With GGA-PBEsol, we obtain for a (11-20)-oriented PtAgCu2 surface (space group R-3m, no. 166) (4.1 Å thin film) a D(E) averaged from about 0.2 eV below to about 0.2 eV above EF of 0.762 states/eV per atom. With r²SCAN, we obtain for a (11-20) film of CTa2 (about 8 Å thick, with Cr for the outermost Ta) a D(E) averaged from about 0.2 eV below to about 0.2 eV above EF of 0.685 states/eV per atom, a degree of spin polarisation around EF of -14.98 % and a largest local magnetic moment (spin contribution) of 2.545 Bohr magnetons.